| formula | space group | theory | heat of formation [eV atom⁻¹] |
|---|---|---|---|
| CdIn<sub>2</sub>GeSb<sub>4</sub> | I-42m | r2SCAN+rVV10 | -0.09 |